C2Mg3O7 [No. 121] was studied in r2SCAN, where its heat of formation equals -2.2 eV/atom.

Within r²SCAN+rVV10, Ag3Cl6Cs2Tl [No. 123] is found to have an average Bader volume per Cs atom of 38.8 Å3, an average Bader volume per Tl atom of 27.4 Å3, an average Bader volume per Ag atom of 24.7 Å3 and an average Bader volume per Cl atom of 30.0 Å3.

F6MgTe [No. 148] was studied in r2SCAN, where its energy above the convex hull equals 101 meV per atom, its atomization energy per atom equals 3.89 eV/atom, its density equals 3.86 g cm⁻³ and its E_form (SOC) equals -2.721 eV/atom.

Within HSE06, Ni(SO4)2 [R3] is found to have a calculated direct band gap of 1.54 eV.